At the B2GP-PLYP-D3(BJ)//ωB97X-D3(BJ) level, the process e⁻ + C(OH)<sub>2</sub> → C(OH) + OH⁻ (dissociative attachment, gas phase) (remark: not checked against measurements) shows a thermochemical threshold energy at 0 K of 2.84 eV.
At the RPA on r2SCAN's orbitals level, an additional copper atom in the amorphous SiO<sub>2</sub> matrix (charge +1, mean over cells) (remark: not checked against measurements; a learned potential made the glass; from 1 of 4 cells) shows a change from r2SCAN in the barrier to migrate 10 Å from its lowest site of -0.09 eV.
According to HSE06+rVV10 on r2SCAN+rVV10 geometries, lone Ta atom on a substrate-free h-BN monolayer having a single vacancy at an N site (remark: the same calculation in r2SCAN+rVV10 missed its lab check) has an energy relative to the free atom (at the transition state for passing through) of -2.73 eV and an energy relative to an adatom on the pristine sheet (at the transition state for passing through) of -2.05 eV.
According to PBEsol ΔSCF on r2SCAN+rVV10 geometries, a Hf atom (in Cl3H2Hf2O3; bonded to 3 O, and to 2 O of the surface) of the adsorbed product of the step Hf-O-H* + HfCl4 → Hf-O-HfCl3* + HCl (earlier: HfCl4 binds at O-H and loses Cl as HCl, then H2O replaces the grafted group's Cl with OH, releasing HCl (three times)) on α-cristobalite SiO2(101) with 4.9 single silanols per nm² (coverage 0.61 per nm²) (remark: not checked against measurements; the product may have lower forms; less sure for a transition metal in a compound) has a core-level Hf 4f7/2 binding-energy shift (relative to Hf bonded to 4 Cl in gaseous HfCl4) of -1.18 eV.
According to HSE, nitrogen vacancy (V_N) in the vicinity of the Si<sub>3</sub>N<sub>4</sub>/Si(111) interface (2.9 Å into the amorphous Si3N4 from interface 2, at a site bonded to 3 Si) (remark: one site in one model; shallow levels aren't counted; includes a wider rearrangement of the stack) has a stable charge with the Fermi level at the VBM of Si of 1 e and a stable charge with the Fermi level at the CBM of Si of -1 e.
According to ωB97M-V//r2SCAN+rVV10, F-adsorbed freestanding monolayer MoS<sub>2</sub> (coverage 0.72 per nm²) (remark: not checked against measurements) has an adsorption energy (negative if bound) of -1.00 eV and an adsorption energy (against half a free F2 molecule) of -0.18 eV.
At the ωB97M-V//ωB97X-D3(BJ) level, the gas-phase dissociation W(OMe)⁺ → W + OCH3⁺ (rearranged) (remark: not checked against measurements; includes a large, rough spin-orbit shift; a ground state's spin is unsure) shows a dissociation energy at 0 K of 4.11 eV.
According to ωB97M-V/SMD//B3LYP-D4, the intermediate in the aqueous cleavage of the Si-C bond of Si(OH)3-CH2OH (a cluster model of a low-k film, as made or after a plasma) by HF (3 further explicit waters, etchant at 1 mol/L, associative path; at this point: adduct) has a Si-C Wiberg bond order (bond to the leaving group) of 0.75, an intrinsic atomic orbital charge on the central Si of 1.82 e, an intrinsic atomic orbital charge on the leaving C of -0.48 e and a Si-F Wiberg bond order (new bond) of 0.51.
According to r2SCAN-D4//PBE0-D3(BJ), the gas-phase reaction TaCl4(OEt) → TaCl4(OH) + C2H4 (remark: not checked against measurements) has an activation enthalpy at 298 K (one step) of 197.1 kJ/mol.
According to DD-PBE0 on HSE06 geometries, the oxygen self-interstitial next to the oxygen self-interstitial (O<sub>i</sub>–O<sub>i</sub>) in monoclinic hafnia (charge -1, spin 1/2, about C1 symmetry) (remark: this charge is never the stable one) has a net spin on all the Hf atoms of -0.04 electrons and a net spin on all the O atoms of 1.04 electrons.
According to r2SCAN ΔSCF, an In atom (neighbours O at 2.12, 2.16, 2.16 and 2.22 Å; H at 1.79 Å; nearest metal In at 3.23 Å; 1.79 Å from the defect) at an O vacancy holding one H (charge -1; as H on metal; the missing O was bonded to 2 In, 1 Ga and 1 Zn; nearest metals Ga at 2.1 Å, In at 2.1 Å, Zn at 2.4 Å, In at 2.5 Å and In at 3.6 Å) in amorphous In-Ga-Zn oxide (In:Ga:Zn = 3:2:1) (remark: not checked against measurements; a learned potential made the glass; metals trap two of the electrons, and in HSE06 such forms are almost never as stable as charge +1; includes a lasting rearrangement of the glass; without the cell's charged background, about 0.2 eV higher per unit of positive charge) has a core-level In 3d binding-energy shift (relative to its element's mean in the defect-free film) of -0.24 eV.
According to transition-state theory on ωB97M-V//r2SCAN+rVV10, tricarbonyl(trimethylenemethane)ruthenium adsorbed on a full inhibitor layer of acetic acid (bound by AcOH + OH* → C2H3O2* + H2O; 5.4 per nm²) on amorphous Al<sub>2</sub>O<sub>3</sub> surface with an OH density of 7.2 nm⁻² (1.11 nm² cell) (remark: not checked against measurements; one patch of a glass that a learned potential made; the reference layer relaxed to a lower form; the slab has a lower form; with estimated vibrations) has a log10 of the rate constant of molecular desorption in s⁻¹ (150 °C) of 11.7 and a log10 of the rate constant of molecular desorption in s⁻¹ (250 °C) of 12.9.
At the DFT-LDA level, polar orthorhombic (Pca21) HfO2 with Si on 6.25% of the cation sites (clamped to the polar phase's (111) plane at +1% biaxial strain, in its own lowest orientation, one quasi-random Hf30Si2O64 cell) (remark: not checked against measurements) shows an energy relative to the polar Pca21 film of 0.0 meV per formula unit.
According to ωB97M-V//ωB97X-D3(BJ), gaseous ZnEt(OSiH3) (name: ethyl(siloxo)zinc) has a C 2p share of the orbital emptied by vertical ionization of 47 %, a O 2p share of the orbital emptied by vertical ionization of 20 %, a H 1s share of the orbital emptied by vertical ionization of 18 %, a Zn 4s share of the orbital emptied by vertical ionization of 8 % and a root-mean-square radius of the orbital emptied by vertical ionization of 2.5 Å.
According to harmonic transition-state theory on rev-vdW-DF2, the surface reaction SiHN(CH<sub>3</sub>)<sub>2</sub>_ads → N(CH<sub>3</sub>)<sub>2</sub>_ads + SiH_ads on tetragonal WSi<sub>2</sub>(112), Si termination (remark: this method missed its lab check on barriers) has a log10 of the backward rate constant in s⁻¹ (300 °C, per site at unit coverages) of 11.0.
According to r²SCAN, the Σ49 (853)[-111] symmetric tilt grain boundary in bcc Ta has a radius of the largest interstitial hole, to the nearest nucleus of 2.03 Å.
According to rev-vdW-DF2//r2SCAN+rVV10, bis(ethylcyclopentadienyl)ruthenium adsorbed on a full inhibitor layer of butanal (bound by butanal + H* → C4H9O*; 3.0 per nm²) on hydroxylated monoclinic ZrO2(-111), with 4.5 bridging OH per nm² (1.33 nm² cell) (remark: not checked against measurements) has a molecular adsorption energy (negative if bound) of -0.55 eV.
At the HSE06-D3(BJ)//r2SCAN+rVV10 level, tetrakis(dimethylamido)hafnium adsorbed on a full inhibitor layer of trimethoxy(propyl)silane (bound by Si(nPr)(OMe)3 + H* → SiC5H13O2* + CH4O; 2.0 per nm²) on amorphous TiO<sub>2</sub> surface with an OH density of 4.1 nm⁻² (1.46 nm² cell) (remark: not checked against measurements; one patch of a glass that a learned potential made) shows a molecular adsorption energy (negative if bound) of -0.96 eV.
At the r²SCAN level, TaN (tantalum nitride) (P-6m2) (WC-type structure, in shear on (0001) along [2-1-10], other stresses relaxed) shows a strain normal to the plane (at 1.4% shear strain) of 0.0 %, a strain normal to the plane (at 3.5% shear strain) of 0.1 %, a strain normal to the plane (at 7% shear strain) of 0.2 %, a strain normal to the plane (at 10.5% shear strain) of 0.5 % and a strain normal to the plane (at 14% shear strain) of 0.9 %.
At the PBEsol Born charges level, the cell's unreacted Ge-H bonds (1, held in place) around the step O-H* + HfCl4 → O-HfCl3* + HCl on Ge(100)-(2×1) surface made up of H–Ge–Ge–OH dimers with all OH groups on one side of the row (1.3 nm² cell) (remark: not checked against measurements; rough, from few k-points) shows a summed infrared intensity of their stretches (before the step, field normal to the surface) of 19 km/mol.
According to transition-state theory on rev-vdW-DF2//r2SCAN+rVV10 (no better than guessing on published processes), the initial uptake of HfCl4 after the inhibitor trimethoxy(propyl)silane (100 Pa; a full layer wherever it stays) on bare Pt(111) versus amorphous SiO2 with 4.1 OH per nm² (precursor at 10 Pa) (remark: this method missed its lab check on sticking probabilities; first steps on ideal surfaces, not a film's selectivity; one patch of a glass that a learned potential made; the limits are for a further step that takes 1 s or no time; the slab has a lower form; this approach missed its lab check on selectivity; uptake on Pt(111) is rough) has a lower limit of log10 of the uptake rate on Pt(111) over that on SiO2 (150 °C) of -7.4, a lower limit of log10 of the uptake rate on Pt(111) over that on SiO2 (250 °C) of -2.8, a lower limit of log10 of the uptake rate on Pt(111) over that on SiO2 (350 °C) of -4.3, a upper limit of log10 of the uptake rate on Pt(111) over that on SiO2 (150 °C) of 0.1, a upper limit of log10 of the uptake rate on Pt(111) over that on SiO2 (250 °C) of 0.4 and a upper limit of log10 of the uptake rate on Pt(111) over that on SiO2 (350 °C) of 1.0.
According to r²SCAN, ZnO (zinc oxide) (P6<sub>3</sub>mc) (wurtzite structure, in tension along [0001], other stresses relaxed) has a shortest Zn-O distance (among the unstrained crystal's neighbours, at the highest stress) of 2 Å and a longest Zn-O distance (among the unstrained crystal's neighbours, at the highest stress) of 2.18 Å.
At the PBE0-D3(BJ)//ωB97X-D3(BJ) level, the gas-phase dissociative ionization e⁻ + Ir(EtCp)(C2H4) → Ir(EtCp) + C2H4⁺ + 2 e⁻ (remark: not checked against measurements) shows a thermochemical threshold energy at 0 K of 13.30 eV.
According to r2SCAN-D4//ωB97X-D3(BJ), the gas-phase ion-pair formation e⁻ + SnH(vinyl) → Sn(vinyl)⁺ + H⁻ + e⁻ (remark: not checked against measurements) has a thermochemical threshold energy at 0 K of 8.68 eV.
According to B2GP-PLYP-D3(BJ)//ωB97X-D3(BJ), dissociative electron ionisation of an isolated NiCl<sub>2</sub>(AsH<sub>3</sub>) molecule into NiCl(AsH<sub>3</sub>)⁺, atomic chlorine and 2 outgoing electrons (remark: not checked against measurements) has a thermochemical threshold energy at 0 K of 11.14 eV.
At the CCSD(T) with measured sublimation enthalpies and rev-vdW-DF2's formation energy of the solid level, the reaction Al(CH3)3(g) + RuO4(g) + 9/2 H2(g) → RuAl(s) + C2H6(g) + CH4(g) + 4 H2O(g) shows a reaction enthalpy at 298 K of -10.33 eV.
According to r²SCAN, an O atom (bonded to 2 In and 2 Zn at 1.89 to 2.30 Å) in amorphous oxide with a metal composition of In:Ga:Zn = 5:1:3 (defect-free, quenched sample 1) (remark: such values missed their lab check; a learned potential made the glass) has a quadrupole coupling C_Q of ¹⁷O of -2.31 MHz and a field-gradient asymmetry η of 0.87.
At the LAK on r2SCAN geometries level, an In atom (neighbours O at 2.13, 2.16, 2.24, 2.26 and 2.28 Å; H at 1.84 Å; nearest metal Ga at 3.01 Å; 1.84 Å from the defect) at an O vacancy holding one H (charge 0; as H on metal; the missing O was bonded to 3 In; nearest metals In at 2.0 Å, In at 2.1 Å, In at 2.1 Å, Ga at 3.5 Å and In at 3.8 Å) in amorphous oxide with a metal composition of In:Ga:Zn = 3:1:1 (remark: a learned potential made the glass; it may ionize in a larger cell; this form is never the stable one in HSE06) shows a net s spin on the atom (in its PAW sphere) of 0.004 electrons, a net p spin on the atom (in its PAW sphere) of 0.006 electrons and a net d spin on the atom (in its PAW sphere) of 0.004 electrons.
According to PBE0-D3(BJ), the gas-phase reaction GeCl3(NMe2) → GeCl2(NMe2) + Cl has a bond dissociation enthalpy at 298 K of 358.7 kJ/mol and a reaction entropy at 298 K and 1 bar of 143 J/(mol K).
According to r2SCAN ΔSCF, a Si atom (bonded to 5 O at 1.71 to 1.90 Å and 1 N at 1.98 Å; bonded to the added O; 2.1 Å into the amorphous SiO2 from the electrode's outer plane) at interstitial O (2.0 Å into the amorphous SiO2 from the electrode's outer plane) in a stack of amorphous SiO2 between TiN(001) electrodes with 1.7 more O per nm² (remark: atoms' shifts narrowly missed their lab check; one small model of the interface; the shift's zero is unsure by a few tenths of an eV; the frozen core made Si's shifts 12% too large in test molecules) has a core-level Si 2p binding-energy shift (relative to the mean line 3 to 5.5 Å from the metal in the amorphous SiO2 without the defect) of -0.70 eV.
At the CCSD(T)//PBE0-D3(BJ) level, the gas-phase reaction TaCl4(NMe2) → TaCl3(NMe2) + Cl shows a bond dissociation enthalpy at 298 K of 362.4 kJ/mol.
According to PBE0-D3(BJ)//ωB97X-D3(BJ), the gas-phase ion-pair formation e⁻ + HfCl2(NEtMe) → HfCl2⁻ + NEtMe⁺ (rearranged) + e⁻ (remark: not checked against measurements) has a thermochemical threshold energy at 0 K of 8.07 eV.